Simulation summary

DFT (LDA) predicts that CaNiZnSi2 [I-4m2, no. 119] has a cell volume per atom of 15 Å3/atom.

DFT-r2SCAN gives cesium calcium chloride [P4/mbm, no. 127] a calculated band gap Eg of 6.1 eV.